First-principles data

SrHI (strontium hydride iodide) [P4/nmm] by r2SCAN+rVV10 shifted to the HSE06 gap → lowest photon energy with direct absorption coefficient α_dir ≥ 1 μm⁻¹ 4.90 eV, computed onset–gap separation (E_onset − E_gap) 0.81 eV, lowest photon energy with direct absorption coefficient α_dir ≥ 10 μm⁻¹ 5.02 eV, optical absorption coefficient for vertical transitions at a wavelength of 589 nm 0.00 per μm, ideal solar cell efficiency for a 0.5 μm thick absorber with direct absorption only 0.0 %
C4H10CuN2O4 [C2/m] by r2SCAN+rVV10 shifted to the HSE06 gap → lowest photon energy with direct absorption coefficient α_dir ≥ 1 μm⁻¹ 4.17 eV, computed onset–gap separation (E_onset − E_gap) 0.04 eV, lowest photon energy with direct absorption coefficient α_dir ≥ 10 μm⁻¹ 4.24 eV, optical absorption coefficient for vertical transitions at a wavelength of 589 nm 0.00 per μm, ideal solar cell efficiency for a 0.5 μm thick absorber with direct absorption only 0.0 %
Al3Co2Y [Cmcm] by r²SCAN → cell volume per atom 15.8 Å³/atom
Hf4NiS8 [C2/m] by r²SCAN → absolute local spin moment on Ni including SOC 0.71 μ_B
Cs2TlUCl6 [Pmmn] by r2SCAN+U → mean Bader charge on cesium atoms 0.90 e, mean Bader charge on thallium atoms 0.77 e, mean Bader charge on uranium atoms 2.11 e, mean Bader charge on chlorine atoms -0.78 e
Ga2AgBa6 [Immm] by r²SCAN → formation energy from the elements -0.23 eV/atom
UCe3O8 [R-3m] by r2SCAN+U → bare plasma frequency ω_pl 0.74 eV, square root of the mean-square Fermi velocity 0.81 ×10⁵ m/s, λ × ρ_0 75.1 ×10⁻¹⁶ Ω m², plasma frequency along the direction where it is lowest 0.17 eV, maximum plasma frequency 0.90 eV, ρ_0λ along the best axis 51.1 ×10⁻¹⁶ Ω m²
C9H17B10NO [P-1] by r2SCAN+rVV10 → minimum hydrogen–nitrogen bond distance d_min 1.01 Å, minimum carbon–hydrogen bond distance d_min 1.08 Å, minimum hydrogen–boron bond distance d_min 1.18 Å, minimum carbon–oxygen bond distance d_min 1.22 Å, minimum C–C interatomic distance 1.39 Å
La8Co3Ru [Cm] by r²SCAN → 5d orbital population per La atom (occupied states) 2.2, occupied La 5d band center relative to the Fermi level -1.68 eV, 4f orbital population per La atom (occupied states) 0.2, occupied La 4f band center relative to the Fermi level -1.60 eV, 3d orbital population per Co atom (occupied states) 8.0, occupied Co 3d band center relative to the Fermi level -1.88 eV
Pu2AcRb3Te6 [C2/m] by r2SCAN+rVV10 → minimum plutonium–tellurium bond distance d_min 3.17 Å, minimum actinium–tellurium bond distance d_min 3.32 Å, minimum rubidium–tellurium bond distance d_min 3.59 Å
Al4Ag [I4/mmm] by r²SCAN → avg. Bader vol. (Ag) 19.9 Å3, avg. Bader vol. (Al) 15.2 Å3
PuRb2F7 [C2/c] by r²SCAN → convex hull distance ΔE_hull 5 meV atom⁻¹, cohesive energy 4.43 eV/atom, crystallographic density D_x 5.61 g/cm3, SOC-corrected formation energy -3.376 eV/atom
W2NiMgO8 [P1] by r2SCAN+U → largest sphere-integrated spin magnetisation 1.71 μ_B
C13H11N3O2 [Cc] by r2SCAN+rVV10 → electron mass 4° off the a-axis 4.5 m0, effective mass of electrons along the crystallographic b axis 9.8 m0, effective electron mass at 4° to the ab-plane normal 29 m0
InSc2S [R-3m] by r²SCAN → bare plasma frequency ω_pl 3.69 eV, square root of the mean-square Fermi velocity 4.72 ×10⁵ m/s, λ × ρ_0 17.7 ×10⁻¹⁶ Ω m², plasma frequency along the direction where it is lowest 3.02 eV, maximum plasma frequency 3.99 eV, ρ_0λ along the best axis 15.8 ×10⁻¹⁶ Ω m²
InZnTlCl4 [P2_1/m] by r2SCAN+rVV10 → convex hull distance ΔE_hull 4 meV atom⁻¹, cohesive energy 2.96 eV/atom, crystallographic density D_x 4.52 g/cm3, SOC-corrected formation energy -1.228 eV/atom